Calculated properties

| compound | case | functional | density of states N(E) averaged over approximately EF ± 0.2 eV [states/eV per atom] | near-EF spin polarization [%] | maximum local spin moment [μ_B] |
|---|---|---|---|---|---|
| CaRuO3 (calcium ruthenium oxide) | (001) slab, about 8 Å thick, with Se for the outermost O | LDA | 0.725 | 0.68 | 0.253 |